First-principles data

## Ga-for-Si substitution in layer 3 of a-Ti0.50(Si,Ge)0.50/Si0.5Ge0.5 interface sample 13 (site 2, NN: 1 Ge + 3 Si)
HSE06 (our DFT code, unrelaxed) results
bulk-to-site segregation energy: -0.453 eV
electron barrier height shift: 0.376 eV

## S substituting for Ge in the amorphous Ti0.62(Si,Ge)0.38 contact film on Si0.5Ge0.5 (site 8, 9 Ti neighbors, sample 3)
r²SCAN (VASP, relaxed, force limit: 0.01) results
bulk-to-site segregation energy: -2.96 eV
electron barrier height shift: -0.0218 eV
added volume ΔV from the dopant: -2.79 Å³

## In for Si in plane 2 (site 1, with 4 Si as neighbours) at a contact of amorphous Ti0.62Si0.38 on Si, sample 1
r²SCAN (VASP, relaxed, spin orbit: False) results
bulk-to-site segregation energy: -0.702 eV
electron barrier height shift: 0.257 eV
added volume ΔV from the dopant: 7.79 Å³

## As substituting for Si in atomic layer 1 of the interface between amorphous Mo0.33Si0.67 and Si (site 1, coordinated by 1 Mo and 4 Si, sample 1)
r²SCAN (VASP, relaxed) results
bulk-to-site segregation energy: -0.361 eV
electron barrier height shift: -0.0699 eV
added volume ΔV from the dopant: 4.27 Å³

## B-for-Si substitution in layer 3 of a-Ti0.50(Si,Ge)0.50/Si0.5Ge0.5 interface sample 1 (site 1, NN: 2 Ge + 2 Si)
r²SCAN (VASP, relaxed) results
bulk-to-site segregation energy: -0.333 eV
electron barrier height shift: 0.586 eV
added volume ΔV from the dopant: -10.6 Å³

## S substituting for Ge in atomic layer 1 of the interface between amorphous Ti0.50Ge0.50 and Ge (site 3, coordinated by 2 Ti and 4 Ge, sample 2)
PET-MAD (a learned potential, unrelaxed) results
bulk-to-site segregation energy: -1.30 eV

## Sb for Ge in plane 3 (site 4, with 3 Ge and 1 Si as neighbours) at a contact of amorphous Ti0.33(Si,Ge)0.67 on Si0.5Ge0.5, sample 3
PET-MAD (a learned potential, unrelaxed) results
bulk-to-site segregation energy: -0.277 eV

## antimony impurity occupying silicon site 3 in plane 3, surrounded by 4 Si, at an amorphous Ti0.50Si0.50 contact on silicon (sample 1)
r²SCAN (VASP, relaxed) results
bulk-to-site segregation energy: -0.507 eV
electron barrier height shift: -0.226 eV
added volume ΔV from the dopant: 8.84 Å³

## P for Si in plane 2 (site 2, with 1 Ti and 4 Si as neighbours) at a contact of amorphous Ti0.50Si0.50 on Si, sample 7
PET-MAD (a learned potential, unrelaxed) results
bulk-to-site segregation energy: -0.212 eV

## Se_i in the a-Ti0.50(Si,Ge)0.50 layer of a contact to Si0.5Ge0.5 (site 2, coordination 2 Ti + 4 Ge + 2 Si, sample 21)
PET-MAD (a learned potential, unrelaxed) results
bulk-to-site segregation energy: 0.0179 eV

## gallium impurity occupying silicon site 1 in plane 3, surrounded by 4 Si, at an amorphous Ti0.50Si0.50 contact on silicon (sample 11)
HSE06+SOC results
bulk-to-site segregation energy: -0.868 eV
electron barrier height shift: 0.254 eV

## boron impurity occupying silicon site 1 in plane 5, surrounded by 4 Si, at an amorphous Ti0.50Si0.50 contact on silicon (sample 13)
HSE06+SOC results
bulk-to-site segregation energy: -0.606 eV
electron barrier height shift: 1.05 eV

## Si0.5Ge0.5 contacted by amorphous Ti0.50(Si,Ge)0.50 (wide sample 1) with the Si atom at site 1 of plane 3 (first neighbours: 2 Ge, 2 Si) replaced by In
HSE06+SOC results
bulk-to-site segregation energy: -0.329 eV
electron barrier height shift: 0.294 eV

## P substituting for Si in atomic layer 1 of the interface between amorphous Pt0.50Si0.50 and Si (site 1, coordinated by 2 Pt and 2 Si, sample 3)
r²SCAN (VASP, unrelaxed) results
bulk-to-site segregation energy: -0.805 eV
electron barrier height shift: -0.0668 eV

## C_i in the a-Ti0.50(Si,Ge)0.50 layer of a contact to Si0.5Ge0.5 (site 3, coordination 2 Ti + 1 Ge + 3 Si, sample 10)
r²SCAN (VASP, relaxed) results
bulk-to-site segregation energy: -0.867 eV
electron barrier height shift: 0.0497 eV
added volume ΔV from the dopant: 1.44 Å³

## Sn_Si point defect with 4 Ti, 2 Ge and 2 Si neighbours in amorphous Ti0.33(Si,Ge)0.67 at its contact with the Si0.5Ge0.5 substrate (site 7 of sample 4)
r²SCAN (VASP, relaxed) results
bulk-to-site segregation energy: 0.076 eV
electron barrier height shift: -0.0309 eV
added volume ΔV from the dopant: 6.75 Å³

## P impurity occupying Si site 10 in the amorphous Ni0.50Si0.50 contact film on Si (sample 3, neighbouring atoms: 7 Ni and 2 Si)
r²SCAN (VASP, relaxed) results
bulk-to-site segregation energy: -0.0847 eV
electron barrier height shift: -0.0394 eV
added volume ΔV from the dopant: 0.314 Å³

## P substituting for Si in atomic layer 1 of the interface between amorphous Co0.50Si0.50 and Si (site 1, coordinated by 1 Co and 3 Si, sample 2)
PET-MAD (a learned potential, unrelaxed) results
bulk-to-site segregation energy: -0.414 eV

## S substituting for Si in atomic layer 1 of the interface between amorphous Ti0.50Si0.50 and Si (site 3, coordinated by 6 Ti and 2 Si, sample 11)
PET-MAD (a learned potential, unrelaxed) results
bulk-to-site segregation energy: -1.33 eV

## arsenic impurity occupying silicon site 1 in plane 2, surrounded by 4 Si, at an amorphous Ti0.50Si0.50 contact on silicon (sample 14)
r²SCAN (VASP, relaxed) results
bulk-to-site segregation energy: -0.602 eV
electron barrier height shift: -0.0776 eV
added volume ΔV from the dopant: 2.49 Å³

## Al in a film-side void at the interface of amorphous Ti0.50(Si,Ge)0.50 on Si0.5Ge0.5 (sample 12, site 2, coordinated by 4 Ge and 2 Si)
r²SCAN (VASP, relaxed) results
bulk-to-site segregation energy: -1.15 eV
electron barrier height shift: 0.014 eV
added volume ΔV from the dopant: 21.5 Å³

## aluminum impurity occupying silicon site 1 in plane 3, surrounded by 4 Si, at an amorphous Ti0.33Si0.67 contact on silicon (sample 2)
HSE06+SOC results
bulk-to-site segregation energy: -0.528 eV
electron barrier height shift: 0.498 eV

## a-Ti0.33(Si,Ge)0.67/Si0.5Ge0.5 (contact sample 3, dopant: P on Ge, plane 2, site 3, NN: 1 Ge, 3 Si)
HSE06+SOC results
bulk-to-site segregation energy: -0.947 eV
electron barrier height shift: -0.616 eV

## aluminum impurity occupying silicon site 3 in plane 2, surrounded by 4 Si, at an amorphous Ni0.50Si0.50 contact on silicon (sample 4)
HSE06+SOC results
bulk-to-site segregation energy: -0.37 eV
electron barrier height shift: 0.269 eV

## As_i in the a-Ti0.50(Si,Ge)0.50 layer of a contact to Si0.5Ge0.5 (site 1, coordination 1 Ti + 1 Ge + 2 Si, sample 12)
PET-MAD (a learned potential, unrelaxed) results
bulk-to-site segregation energy: 1.33 eV

## antimony impurity occupying silicon site 1 in plane 4, surrounded by 4 Si, at an amorphous Pt0.50Si0.50 contact on silicon (sample 1)
HSE06+SOC (our DFT code) results
bulk-to-site segregation energy: -0.782 eV
electron barrier height shift: -1.21 eV

## arsenic impurity occupying silicon site 1 in plane 4, surrounded by 4 Si, at an amorphous Pt0.50Si0.50 contact on silicon (sample 3)
HSE06+SOC results
bulk-to-site segregation energy: -0.906 eV
electron barrier height shift: -1.01 eV

## Ga for Si in plane 2 (site 2, with 2 Ge and 2 Si as neighbours) at a contact of amorphous Ni0.50(Si,Ge)0.50 on Si0.5Ge0.5, sample 1
HSE06+SOC results
bulk-to-site segregation energy: -0.575 eV
electron barrier height shift: 0.310 eV

## Ga impurity occupying Ge site 7 in the amorphous Ti0.50Ge0.50 contact film on Ge (sample 1, neighbouring atoms: 7 Ti and 1 Ge)
r²SCAN (VASP, relaxed, force limit: 0.01) results
bulk-to-site segregation energy: 0.343 eV
electron barrier height shift: 0.0138 eV
added volume ΔV from the dopant: 2.30 Å³

## antimony impurity occupying silicon site 1 in plane 5, surrounded by 4 Si, at an amorphous Mo0.33Si0.67 contact on silicon (sample 3)
HSE06+SOC results
bulk-to-site segregation energy: -0.545 eV
electron barrier height shift: -1.33 eV